With transition-state theory on optB88-vdW//r2SCAN+rVV10, we obtain for the reaction Ru(EtCp)2 → Ru(EtCp)* + EtCp* (Ru(EtCp)2 = bis(ethylcyclopentadienyl)ruthenium) on Ru(0001) + (2×2)-O_hcp at θ = 1/4 (surface cell area 1.01 nm², p = 10 Pa) (remark: r2SCAN+rVV10 missed its lab check on sticking probabilities; a structure isn't fully relaxed; crowded by its periodic images; the saddle may be that of another motion; with estimated vibrations) a log10 of the forward rate constant from the adsorbed state (s⁻¹) at 250 °C of -2.9.

With transition-state theory on rev-vdW-DF2//r2SCAN+rVV10, we obtain for the reaction O-[C4H12NSi]* + AlMe2(OiPr) → O-AlMe(OiPr)* + [C4H12NSi]Me (AlMe2(OiPr) = isopropoxodimethylaluminium) at a full inhibitor layer of bis(dimethylamino)dimethylsilane (bound by SiMe2(NMe2)2 + H* → SiC4H12N* + C2H7N; 1.8 per nm²), less one molecule per cell, on amorphous Al2O3 with 7.2 OH per nm² (1.11 nm² cell, gas at 10 Pa) (remark: not checked against measurements; from a constrained structure, not a true saddle; one patch of a glass that a learned potential made; other bonds change too; the slab has a lower form; with estimated vibrations) a log10 of the forward rate constant from the adsorbed state (s⁻¹) at 250 °C of -3.7.

Calculations on the reaction O-[C3H9Si]* + HfCl4 → O-HfCl3* + [C3H9Si]Cl at a full inhibitor layer of (dimethylamino)trimethylsilane (bound by SiMe3(NMe2) + H* → SiC3H9* + C2H7N; 2.8 per nm²), less one molecule per cell, on amorphous SiO₂ film surface with an areal OH density of 4.1/nm² (surface cell area 1.45 nm², p = 10 Pa) with transition-state theory on ωB97M-V//r2SCAN+rVV10 (remark: not checked against measurements; one patch of a glass that a learned potential made; the slab has a lower form; with estimated vibrations) yield a log10 of the forward rate constant from the adsorbed state (s⁻¹) at 250 °C of -1.0.

Calculations on the reaction MoO2Cl2 → MoO2Cl* + Cl* at a full inhibitor layer of butanal (bound by butanal → C4H7O* + ½ H2; 4.0 per nm²), less one molecule per cell, on bare W(110) (1.48 nm² cell, gas at 10 Pa) with transition-state theory on optB88-vdW//r2SCAN+rVV10 (remark: not checked against measurements; an unconfirmed saddle; with estimated vibrations) yield a log10 of the forward rate constant from the adsorbed state (s⁻¹) at 400 °C of 11.7.

With transition-state theory on rev-vdW-DF2//r2SCAN+rVV10, we obtain for the reaction [C2H5O]* + Hf(NMe2)4 → NMe2* + [C2H5O]Hf(NMe2)3 (Hf(NMe2)4 = tetrakis(dimethylamido)hafnium) at a full inhibitor layer of ethanol (bound by EtOH + OH* → C2H5O* + H2O; 5.6 per nm²), less one molecule per cell, on OH-covered Cu₂O(100) (5.6 bridging OH per nm²), a model for native Cu oxide (surface cell area 1.43 nm², p = 10 Pa) (remark: not checked against measurements; from a constrained structure, not a true saddle; with estimated vibrations) a log10 of the forward rate constant from the adsorbed state (s⁻¹) at 250 °C of -17.5.

With transition-state theory on rev-vdW-DF2//r2SCAN+rVV10, we obtain for the reaction O-[C3H7Cl2Si]* + HfCp(NMe2)3 → O-Hf(C5H5)(NMe2)2* + [C3H7Cl2Si]NMe2 (HfCp(NMe2)3 = (cyclopentadienyl)tris(dimethylamido)hafnium) at a full inhibitor layer of trichloro(propyl)silane (bound by Si(nPr)Cl3 + H* → SiC3H7Cl2* + HCl; 2.5 per nm²) on amorphous HfO₂ film surface with an areal OH density of 6.7/nm² (surface cell area 1.19 nm², p = 10 Pa) (remark: not checked against measurements; from a constrained structure, not a true saddle; one patch of a glass that a learned potential made; with estimated vibrations) a log10 of the forward rate constant from the adsorbed state (s⁻¹) at 250 °C of -27.2.

With transition-state theory on ωB97M-V//r2SCAN+rVV10, we obtain for the reaction N-H* + HfCp(NMe2)3 → N-Hf(C5H5)(NMe2)2* + HNMe2 (HfCp(NMe2)3 = (cyclopentadienyl)tris(dimethylamido)hafnium) at a full inhibitor layer of benzotriazole (bound by benzotriazole + NH2* → C6H4N3* + NH3; 3.4 per nm²) on non-crystalline Si₃N₄ with 4.3 surface NH₂ and 4.3 surface NH per square nanometer (surface cell area 1.16 nm², p = 10 Pa) (remark: not checked against measurements; from a constrained structure, not a true saddle; its edge-sharing tetrahedra may be unusually reactive; one patch of a glass that a learned potential made; the slab has a lower form; with estimated vibrations) a log10 of the forward rate constant from the adsorbed state (s⁻¹) at 250 °C of -39.3.

With transition-state theory on optB88-vdW//r2SCAN+rVV10, we obtain for the reaction RuO4 → RuO4* (between the inhibitors) at a full inhibitor layer of benzotriazole (bound by benzotriazole → C6H4N3* + ½ H2; 5.0 per nm²), less one molecule per cell, on bare TiN(100) (1.78 nm² cell, gas at 10 Pa) (remark: not checked against measurements; from a constrained structure, not a true saddle; the adsorbed precursor is ionized, so this holds only at about one per cell; the top may be a constrained point on the way into the layer; with estimated vibrations) a log10 of the forward rate constant from the adsorbed state (s⁻¹) at 250 °C of 2.4.

With transition-state theory on optB88-vdW//r2SCAN+rVV10, we obtain for the reaction [C2H3O2]* + HfCp(NMe2)3 → NMe2* + [C2H3O2]Hf(C5H5)(NMe2)2* (HfCp(NMe2)3 = (cyclopentadienyl)tris(dimethylamido)hafnium) at a full inhibitor layer of acetic acid (bound by AcOH → C2H3O2* + ½ H2; 6.7 per nm²), less one molecule per cell, on bare (111) face of copper (surface cell area 1.48 nm², p = 10 Pa) (remark: not checked against measurements; an unconfirmed saddle; with estimated vibrations) a log10 of the forward rate constant from the adsorbed state (s⁻¹) at 250 °C of -2.1.

With transition-state theory on optB88-vdW//r2SCAN+rVV10, we obtain for the reaction O-H* + HfCp2Cl2 → O-Hf(C5H5)Cl2* + CpH (with further changes of bonds; HfCp2Cl2 = dichlorobis(cyclopentadienyl)hafnium) on amorphous TiO₂ film surface with an areal OH density of 4.1/nm² (surface cell area 1.46 nm², p = 10 Pa) (remark: r2SCAN+rVV10 missed its lab check on sticking probabilities; one patch of a glass that a learned potential made; with estimated vibrations) a log10 of the forward rate constant from the adsorbed state (s⁻¹) at 250 °C of 6.3.

Calculations on the reaction O-H* + Hf(MeCp)2Me(OMe) → O-Hf(MeCp)2Me* + MeOH (Hf(MeCp)2Me(OMe) = methoxo(methyl)bis(methylcyclopentadienyl)hafnium) on amorphous Ta2O5 with 4.7 OH per nm² (1.27 nm² cell, gas at 10 Pa) with transition-state theory on rev-vdW-DF2//r2SCAN+rVV10 (remark: this method missed its lab check on sticking probabilities; one patch of a glass that a learned potential made; the adsorbed molecule has a nearly broken bond; the slab has a lower form; with estimated vibrations) yield a log10 of the forward rate constant from the adsorbed state (s⁻¹) at 250 °C of 7.5.

With transition-state theory on rev-vdW-DF2//r2SCAN+rVV10, we obtain for the reaction Ge-H* + Ge2H6 → Ge-GeH3* + GeH4 on Si0.5Ge0.5(100)-(2×1), with one H on each dimer atom (1.22 nm² cell, gas at 10 Pa) (remark: this method missed its lab check on sticking probabilities; one random arrangement of the alloy; with estimated vibrations) a log10 of the forward rate constant from the adsorbed state (s⁻¹) at 250 °C of -6.2.